V2MnFe (P4/mmm)
functional: LDA
density of states within about 0.2 eV of the Fermi energy: 1.007 states/eV per atom
average Fermi velocity: 2.303 10⁵ m/s
spin polarisation near the Fermi level: 39.89 %
largest local magnetic moment (spin contribution): 0.575 Bohr magnetons